Simulation summary

Q: What does HSE06 on r2SCAN+rVV10 geometries give for rock salt AlN with Be on 4.17% of the cation sites and Ge on 4.17% of the cation sites (stress-free, one quasi-random Al44Be2Ge2N48 cell) (remark: not checked against measurements)?
A: The valence band offset relative to the wurtzite phase (anion-aligned) is 0.75 eV and the ΔEc relative to wurtzite (anion-aligned) is -0.02 eV.

Task: estimate the HSE06 on r2SCAN+rVV10 geometries result for zinc blende ZnO with Mn on 16.7% of the cation sites (stress-free, one quasi-random Zn40Mn8O48 cell) (remark: not checked against measurements; an electronic state is unsure).
Answer: valence band offset relative to the wurtzite phase (anion-aligned) 0.00 eV and ΔEc relative to wurtzite (anion-aligned) -0.11 eV

Task: estimate the HSE06 on r2SCAN+rVV10 geometries result for zinc blende AlN with P on 4.17% of the anion sites (stress-free, Al48P2N46 cell) (remark: not checked against measurements).
Answer: valence band offset relative to the wurtzite phase (anion-aligned) -0.11 eV and ΔEc relative to wurtzite (anion-aligned) -1.56 eV

Q: What does HSE06 on r2SCAN+rVV10 geometries give for ZnS with 25% cation-site Ca doping in the layered-hexagonal (h-BN-type) phase, layers held planar (zero stress, one Zn36Ca12S48 special quasirandom structure (SQS)) (remark: not checked against measurements)?
A: The valence band offset relative to the wurtzite phase (anion-aligned) is 0.35 eV and the ΔEc relative to wurtzite (anion-aligned) is -0.28 eV.

Task: estimate the HSE06 on r2SCAN+rVV10 geometries result for cubic rocksalt (B1) ZnO with 4.17% cobalt substitution on the cation sublattice (zero stress, one Zn46Co2O48 special quasirandom structure (SQS)) (remark: not checked against measurements).
Answer: valence band offset relative to the wurtzite phase (anion-aligned) -0.19 eV and ΔEc relative to wurtzite (anion-aligned) 0.26 eV

Q: What does HSE06 on r2SCAN+rVV10 geometries give for Na/Y co-substituted ZnO in the layered hexagonal phase, kept flat, with cation-site fractions of 8.33% and 8.33%, respectively (zero stress, one Zn40Na4Y4O48 special quasirandom structure (SQS)) (remark: not checked against measurements)?
A: The valence band offset relative to the wurtzite phase (anion-aligned) is 0.00 eV and the ΔEc relative to wurtzite (anion-aligned) is 0.01 eV.

Task: estimate the HSE06 on r2SCAN+rVV10 geometries result for rock salt AlN with Sr on 12.5% of the cation sites and Ti on 12.5% of the cation sites (stress-free, one quasi-random Al36Sr6Ti6N48 cell) (remark: not checked against measurements).
Answer: valence band offset relative to the wurtzite phase (anion-aligned) -0.24 eV and ΔEc relative to wurtzite (anion-aligned) 0.01 eV

Task: estimate the HSE06 on r2SCAN+rVV10 geometries result for cubic rocksalt (B1) Zn0.67Mg0.33O with 16.7% calcium substitution on the cation sublattice (zero stress, one Zn24Mg16Ca8O48 special quasirandom structure (SQS)) (remark: not checked against measurements).
Answer: valence band offset relative to the wurtzite phase (anion-aligned) 0.42 eV and ΔEc relative to wurtzite (anion-aligned) 0.61 eV